[ωB97M-V//r2SCAN+rVV10] amorphous HfO2 with 6.7 OH per nm², reaction [C4H10O3Si]H* + HfCl4 → [C4H10O3Si]HfCl3* + HCl at a full inhibitor layer of butyltrihydroxysilane (bound by Si(nBu)(OH)3 + OH* → SiC4H11O3* + H2O; 4.2 per nm²), less one molecule per cell,, 1.19 nm² cell (remark: not checked against measurements; one patch of a glass that a learned potential made; the reference layer relaxed to a lower form): reaction energy from the separated reactants to the separated products = -0.21 eV
[r2SCAN+rVV10] bare TiN(100), reaction Mo(cht)(CO)3 → Mo(cht)(CO)2* + CO* (and then CO leaves to the gas; Mo(cht)(CO)3 = tricarbonyl(cycloheptatriene)molybdenum) at a full inhibitor layer of pyridine (bound by pyridine → C5H4N* + ½ H2; 4.5 per nm²), less one molecule per cell,, 1.78 nm² cell (remark: not checked against measurements): final-state energy with products adsorbed, relative to reactants at infinite separation = 0.86 eV, reaction energy from the separated reactants to the separated products = 0.56 eV